Simulation summary

In experiments on unstrained Co (P63/mmc), the saturation moment per atom is 1.716 μB (saturation value at 0 K). With AM05, we obtain for hcp Co (No. 194) (applied [1-100]–[0001] shear of +1.5%) a net magnetization of 1.61 Bohr magnetons per atom.
With HSE06 hybrid DFT, we obtain for spinel Ni$_2$GeO$_4$ (+1% isotropic strain within the (001) plane) a net magnetization of 0.57 Bohr magnetons per atom.
Calculations on tetragonal samarium iridium silicide (SmIr2Si2) (No. 139) with DFT (PBEsol) yield a net magnetization of 1.13 Bohr magnetons per atom.
With DFT (PBEsol), we obtain for Fe$_3$Mn$_2$ (No. 69) (pressurized to 3 GPa) a net magnetization of 1.56 Bohr magnetons per atom.
With PBEsol+SOC, we obtain for Fe$_2$TlNaO$_4$ (No. 5) a net magnetization of 0.00 Bohr magnetons per atom.
Calculations on Co$_2$ZrAs$_2$ (No. 139) (using the ZrCo$_2$P$_2$ cell parameters) with r2SCAN meta-GGA yield a net magnetization of 0.26 Bohr magnetons per atom.
With HSE06 hybrid DFT, we obtain for NiC$_2$N$_2$SeS (No. 8) (+3% strain along the [010] axis, no transverse cell relaxation) a net magnetization of 0.29 Bohr magnetons per atom.
With HSE06 hybrid DFT, we obtain for PbNi$_5$ (No. 155) a net magnetization of 0.51 Bohr magnetons per atom.